Computed values

Within DFT-r2SCAN, Pb2IrO6 (Pnnm, No. 58) (remark: the magnetic order is undecided) is found to have a largest site-resolved magnetic moment of 0.51 μB, a saturation magnetization of 0.00 T, a modulus of the electron spin polarization P(E_F) of 0.00 % and a ferromagnetic stabilization energy relative to the lowest competing magnetic order of -1 meV per magnetic atom.
UCo2Ge2 (C2/m, No. 12) was studied in DFT-r2SCAN, where its largest site-resolved magnetic moment equals 2.04 μB, its saturation magnetization equals 0.00 T and its modulus of the electron spin polarization P(E_F) equals 0.00 %.
Zn15PdO16 (Cm, No. 8) was studied in r2SCANh (remark: the magnetic order is undecided), where its largest site-resolved magnetic moment equals 1.18 μB and its saturation magnetization equals 0.06 T.
Ag16Sn7TcTe8S16 (Fmm2, No. 42) was studied in r2SCAN+rVV10, where its largest site-resolved magnetic moment equals 0.54 μB, its saturation magnetization equals 0.00 T and its ferromagnetic stabilization energy relative to the lowest competing magnetic order equals -1 meV per magnetic atom.
La16TcO16Se3S8 (Cm) was studied in DFT-r2SCAN, where its largest site-resolved magnetic moment equals 1.89 μB, its saturation magnetization equals 0.00 T and its ferromagnetic stabilization energy relative to the lowest competing magnetic order equals -2 meV per magnetic atom.
Ce2Co12P7 (P-6) was studied in DFT-r2SCAN, where its largest site-resolved magnetic moment equals 1.33 μB, its saturation magnetization equals 0.33 T, its modulus of the electron spin polarization P(E_F) equals 52 % and its ferromagnetic stabilization energy relative to the lowest competing magnetic order equals 16 meV per magnetic atom.
Bi8Ga16MoS31 (P1, No. 1) was studied in r2SCANh (remark: the magnetic order is undecided), where its largest site-resolved magnetic moment equals 2.67 μB and its saturation magnetization equals 0.03 T.
Within DFT-r2SCAN, Ti47WIn16 (Cm, No. 8) is found to have a largest site-resolved magnetic moment of 1.24 μB, a saturation magnetization of 0.02 T and a modulus of the electron spin polarization P(E_F) of 3 %.
K2Zn4Mn2Si4O15 (Imm2, No. 44) was studied in DFT-HSE06, where its largest site-resolved magnetic moment equals 4.03 μB, its saturation magnetization equals 0.00 T and its ferromagnetic stabilization energy relative to the lowest competing magnetic order equals -46 meV per magnetic atom.
Within DFT-r2SCAN, BaYCuFeO5 (P4mm, No. 99) is found to have a largest site-resolved magnetic moment of 3.56 μB, a saturation magnetization of 0.00 T and a ferromagnetic stabilization energy relative to the lowest competing magnetic order of -153 meV per magnetic atom.
FeNiSi (Pnma, No. 62) was studied in DFT-r2SCAN, where its largest site-resolved magnetic moment equals 2.32 μB, its saturation magnetization equals 0.00 T, its modulus of the electron spin polarization P(E_F) equals 0.00 % and its ferromagnetic stabilization energy relative to the lowest competing magnetic order equals -19 meV per magnetic atom.
Ba2YbTaO6 (Fm-3m) was studied in DFT-r2SCAN (remark: the magnetic order is undecided), where its largest site-resolved magnetic moment equals 0.94 μB, its saturation magnetization equals 0.08 T and its ferromagnetic stabilization energy relative to the lowest competing magnetic order equals 0.0 meV per magnetic atom.
Within r2SCAN+rVV10, MnP-type FeAs is found to have a largest site-resolved magnetic moment of 1.94 μB, a saturation magnetization of 0.00 T, a modulus of the electron spin polarization P(E_F) of 0.00 % and a ferromagnetic stabilization energy relative to the lowest competing magnetic order of -153 meV per magnetic atom. Measurements on it find an ordered moment of 0.5 μB (MnP type, for Fe, double-helical magnetic order).
Cd31TiSe32 (Pm-3m) was studied in DFT-r2SCAN, where its largest site-resolved magnetic moment equals 0.88 μB, its saturation magnetization equals 0.00 T, its modulus of the electron spin polarization P(E_F) equals 0.00 % and its ferromagnetic stabilization energy relative to the lowest competing magnetic order equals -10 meV per magnetic atom.
SrFe31 (Fm-3m, No. 225) was studied in DFT-r2SCAN, where its largest site-resolved magnetic moment equals 2.84 μB, its saturation magnetization equals 2.45 T, its modulus of the electron spin polarization P(E_F) equals 70 % and its ferromagnetic stabilization energy relative to the lowest competing magnetic order equals 133 meV per magnetic atom.
Within DFT-r2SCAN, BaNiIr2 (R3m) (remark: the magnetic order is undecided) is found to have a largest site-resolved magnetic moment of 0.55 μB, a saturation magnetization of 0.00 T, a modulus of the electron spin polarization P(E_F) of 0.00 % and a ferromagnetic stabilization energy relative to the lowest competing magnetic order of -3 meV per magnetic atom.
Fe8Co (I4/mmm) was studied in r2SCAN+rVV10, where its largest site-resolved magnetic moment equals 2.85 μB, its saturation magnetization equals 2.58 T, its modulus of the electron spin polarization P(E_F) equals 65 % and its ferromagnetic stabilization energy relative to the lowest competing magnetic order equals 216 meV per magnetic atom.
Within DFT-r2SCAN, AuW23N48 (P1, No. 1) (remark: the magnetic order is undecided) is found to have a largest site-resolved magnetic moment of 0.60 μB, a saturation magnetization of 0.02 T and a ferromagnetic stabilization energy relative to the lowest competing magnetic order of 1 meV per magnetic atom.
Within r2SCAN+U, Mg2MnF6 (P-31m) (remark: the magnetic order is undecided) is found to have a largest site-resolved magnetic moment of 4.32 μB, a saturation magnetization of 0.00 T and a ferromagnetic stabilization energy relative to the lowest competing magnetic order of 0.0 meV per magnetic atom.
HfV2Al4 (I4/mmm, No. 139) was studied in DFT-r2SCAN, where its largest site-resolved magnetic moment equals 1.42 μB, its saturation magnetization equals 0.00 T, its modulus of the electron spin polarization P(E_F) equals 0.00 % and its ferromagnetic stabilization energy relative to the lowest competing magnetic order equals -117 meV per magnetic atom.
Cu16Mg7CrSn8Te32 (I222, No. 23) was studied in r2SCAN+rVV10 (remark: the magnetic order is undecided), where its largest site-resolved magnetic moment equals 3.71 μB, its saturation magnetization equals 0.02 T and its ferromagnetic stabilization energy relative to the lowest competing magnetic order equals 3 meV per magnetic atom.
Within DFT-r2SCAN, GdFe2Ge2 (I4/mmm, No. 139) (remark: the magnetic order is undecided) is found to have a largest site-resolved magnetic moment of 7.07 μB, a saturation magnetization of 1.71 T, a modulus of the electron spin polarization P(E_F) of 5 % and a ferromagnetic stabilization energy relative to the lowest competing magnetic order of 3 meV per magnetic atom.
Within DFT-r2SCAN, Zr3TiN4 (Pm-3m) is found to have a largest site-resolved magnetic moment of 0.47 μB, a saturation magnetization of 0.00 T, a modulus of the electron spin polarization P(E_F) of 0.00 % and a ferromagnetic stabilization energy relative to the lowest competing magnetic order of -23 meV per magnetic atom.
Al2RuO6 (P42/mnm, No. 136) was studied in DFT-r2SCAN, where its largest site-resolved magnetic moment equals 1.14 μB, its saturation magnetization equals 0.27 T, its modulus of the electron spin polarization P(E_F) equals 99 % and its ferromagnetic stabilization energy relative to the lowest competing magnetic order equals 23 meV per magnetic atom.